DFT results

Sn2Si (P3m1) by DFT-PBE (remark: doubtful) => elastic tensor component C44 26.61 GPa, isotropic Poisson ratio (VRH) 0.351, empirical Vickers hardness estimate 2.341 GPa, v_L (polycrystal) 3.755 km s⁻¹, v_t (polycrystal) 1.801 km s⁻¹, Debye temperature from elastic constants 192.4 K